[r²SCAN] Hf8C4N3 (space group C2/m): bulk elastic modulus = 239 GPa
[r²SCAN+U] MnCaF6 (space group R-3): bulk elastic modulus = 15 GPa